Simulation summary

[ωB97X] Ba2SeH2 [I4/mmm], -0.8% uniaxial strain along [100]: calculated band-gap energy = 7.6 eV